Computed values

HSEsol run on LuZr3In2 (space group P-3m1) finished: volume = 22.6 Å³/atom
optB88-vdW run on MgTi5 (space group P-6m2), at 5 GPa finished: volume = 16.9 Å³/atom